Calculations on Mo on Al's site in wurtzite AlN (space group P63mc) (charge 0, spin 1/2, about Cs symmetry, nucleus: Al with 4 N at 1.88 to 1.89 Å, 3.13 Å from the atom with the most spin, mean of 2 alike) with PBEsol on HSE06 geometries (remark: the ground state is unsure) yield a ²⁷Al nuclear quadrupole coupling constant (NQCC) of -2.20 MHz and a spin-up minus spin-down electron count in the atom's Voronoi cell of 0.007 electrons.

With DD-PBE0 on HSE06 geometries, we obtain for Hf substituting for Al neighboring Zr substituting for Al (Hf_Al–Zr_Al) in alpha-Al2O3 (charge +1, spin 1/2, about C3 symmetry, nucleus: Al with 6 O at 1.83 to 2.01 Å, 3.49 Å from the atom with the most spin, mean of 3 alike) a ²⁷Al nuclear quadrupole coupling constant (NQCC) of -4.06 MHz and a spin-up minus spin-down electron count in the atom's Voronoi cell of 0.001 electrons.

With PBEsol on HSE06 geometries, we obtain for Al substituting for Ga neighboring Zn substituting for Ga (Al_Ga–Zn_Ga) in beta-Ga2O3 (charge 0, spin 1/2, on the Ga site with 4 O at a mean 1.84 Å and the Ga site with 6 O at a mean 2.00 Å, about C1 symmetry, nucleus: Al with 6 O at 1.87 to 1.99 Å, part of the defect, 1.96 Å from the atom with the most spin) a ²⁷Al nuclear quadrupole coupling constant (NQCC) of 2.53 MHz and a spin-up minus spin-down electron count in the atom's Voronoi cell of -0.004 electrons.

Calculations on Al substituting for Si neighboring F substituting for O (Al_Si–F_O) in hafnon (HfSiO4) (charge +1, spin 1/2, about C1 symmetry, nucleus: Al with 3 O at 1.68 to 1.79 Å and 1 F at 1.73 Å, part of the defect, 1.79 Å from the atom with the most spin) with PBEsol on HSE06 geometries yield a ²⁷Al nuclear quadrupole coupling constant (NQCC) of -18.8 MHz and a spin-up minus spin-down electron count in the atom's Voronoi cell of -0.002 electrons.

Calculations on Al substituting for Hf neighboring Al substituting for Hf (Al_Hf–Al_Hf) in ordered Hf0.5Zr0.5O2 (space group Pc) (polar orthorhombic phase, Hf and Zr in alternate (001) planes, charge -1, spin 1/2, about C1 symmetry, nucleus: Al with 5 O at 1.86 to 2.21 Å, part of the defect, 2.75 Å from the atom with the most spin) with r2SCAN on HSE06 geometries (remark: this charge is never the stable one) yield a ²⁷Al nuclear quadrupole coupling constant (NQCC) of 6.49 MHz and a spin-up minus spin-down electron count in the atom's Voronoi cell of -0.002 electrons.

With DD-PBE0 on HSE06 geometries, we obtain for Al substituting for Ti neighboring Y substituting for Ti (Al_Ti–Y_Ti) in anatase TiO2 (space group I4_1/amd) (charge -1, spin 1/2, about Cs symmetry, nucleus: Al with 6 O at 1.85 to 2.03 Å, part of the defect, 2.03 Å from the atom with the most spin) (remark: this charge is never the stable one) a ²⁷Al nuclear quadrupole coupling constant (NQCC) of -4.93 MHz and a spin-up minus spin-down electron count in the atom's Voronoi cell of -0.006 electrons.

With DD-PBE0 on HSE06 geometries, we obtain for Al on Si's site next to vanadium (V, which isn't a vacancy) on Si's site in 4H-SiC (space group P63mc) (4H polytype, charge -1, spin 1/2, on the hexagonal site of Si and the quasi-cubic site of Si, about Cs symmetry, nucleus: Al with 4 C at 1.97 to 2.00 Å, part of the defect, 3.09 Å from the atom with the most spin) a ²⁷Al nuclear quadrupole coupling constant (NQCC) of 3.10 MHz and a spin-up minus spin-down electron count in the atom's Voronoi cell of -0.003 electrons.